{"formula": "Ca₄Si₂Se₇S", "sg": "Pm", "case": "-0.8% isotropic strain within the (100) plane", "xc": "vdW-DF", "energy relative to the unstrained cell [meV/atom]": 0.640, "mean in-plane stress, positive in tension [GPa]": -0.485}
{"formula": "thortveitite (Sc₂Si₂O₇)", "case": "-3% isotropic strain within the (100) plane", "xc": "LDA", "energy relative to the unstrained cell [meV/atom]": 15.83, "mean in-plane stress, positive in tension [GPa]": -7.269}
{"formula": "InGa2N3", "sg": "P3m1", "case": "-1.2% biaxial strain in the (0001) plane", "xc": "PBEsol+D3(BJ)", "energy relative to the unstrained cell [meV/atom]": 3.920, "mean in-plane stress, positive in tension [GPa]": -4.242}
{"formula": "SnSi₃", "sg": "Imm2", "case": "uniaxial strain ∥ [001]: +1.6%", "xc": "r2SCAN", "energy relative to the unstrained cell [meV/atom]": 2.545, "uniaxial stress, positive in tension [GPa]": 2.182}
{"formula": "Pb₂SnSSe₂", "sg": "P-3m1", "case": "-2% isotropic strain within the (10-10) plane", "xc": "PET-MAD-S 1.6 (machine-learned potential)", "energy relative to the unstrained cell [meV/atom]": 5.038, "mean in-plane stress, positive in tension [GPa]": -1.492}
{"formula": "SiP", "sg": "C2/m", "case": "+3% uniaxial strain along [010], other dimensions held", "xc": "rVV10", "energy relative to the unstrained cell [meV/atom]": 8.907, "uniaxial stress, positive in tension [GPa]": 4.396}
{"formula": "Y₃Au₂In", "sg": "P4/mmm", "case": "+2% isotropic strain within the (100) plane", "xc": "PET-OMat-S (machine-learned potential)", "energy relative to the unstrained cell [meV/atom]": 5.971, "mean in-plane stress, positive in tension [GPa]": 1.943}
{"formula": "CsK₃AuCl₃", "sg": "Pm-3m", "case": "+1.5% isotropic strain within the (111) plane", "xc": "SCAN+rVV10", "energy relative to the unstrained cell [meV/atom]": 0.735, "mean in-plane stress, positive in tension [GPa]": 0.264}
{"formula": "magnesite (MgCO₃)", "case": "uniaxial strain ∥ [1-100]: -4.5%", "xc": "r2SCAN", "energy relative to the unstrained cell [meV/atom]": 14.66, "uniaxial stress, positive in tension [GPa]": -11.04}
{"formula": "Cu2SiS3", "sg": "Cmc21", "case": "+0.75% biaxial strain in the (010) plane", "xc": "PET-OMat-S (machine-learned potential)", "energy relative to the unstrained cell [meV/atom]": 0.877, "mean in-plane stress, positive in tension [GPa]": 1.044}
{"formula": "NiBi₂", "sg": "C2/m", "case": "+2.4% [001] uniaxial strain, lateral dimensions fixed", "xc": "PET-OMat-S (machine-learned potential)", "energy relative to the unstrained cell [meV/atom]": 3.488, "uniaxial stress, positive in tension [GPa]": 1.822}
{"formula": "Mg₂Sn₂P₃As", "sg": "C2", "case": "+2.25% (001) biaxial strain, out-of-plane dimension fixed", "xc": "SOGGA", "energy relative to the unstrained cell [meV/atom]": 10.16, "mean in-plane stress, positive in tension [GPa]": 2.771}
{"formula": "GaPOS₃", "sg": "P1", "case": "uniaxial strain ∥ [001]: +2.4%", "xc": "PBEsol", "energy relative to the unstrained cell [meV/atom]": 1.102, "uniaxial stress, positive in tension [GPa]": 0.726}
{"formula": "WPd2", "sg": "Immm", "case": "+1% biaxial strain in the (001) plane", "xc": "EAM (force field)", "energy relative to the unstrained cell [meV/atom]": 2.777, "mean in-plane stress, positive in tension [GPa]": 2.749}
{"formula": "α-TiPt", "case": "uniaxial strain ∥ [001]: +1.5%", "xc": "MEAM (force field)", "energy relative to the unstrained cell [meV/atom]": 2.410, "uniaxial stress, positive in tension [GPa]": 3.292}
{"formula": "Ti₅MoCo₄", "sg": "P4/mmm", "case": "+0.75% isotropic strain within the (110) plane", "xc": "EAM (force field)", "energy relative to the unstrained cell [meV/atom]": 1.238, "mean in-plane stress, positive in tension [GPa]": 1.751}